Calculated properties

compound; symmetry; system; method; d_min(Cl-Mo) [Å]; Cl off-site displacement [Å]
Mo; Im-3m; Cu-Cl pair (Cu on Mo's site and Cl on Mo's site), 108-site supercell, 2.60 Å apart, on lattice sites 2.73 Å apart, sharing 1 host neighbour; r²SCAN; 2.45; 0.63